Calculated properties

According to r²SCAN, the (001) surface of PtCu2Zn (P4/mmm) (ending in 2 Cu over PtZn) has an electron work function of 4.28 eV.

At the r²SCAN level, the (100) surface of CoIr4 (I4/m) (ending in Co over Ir) shows an electron work function of 4.74 eV.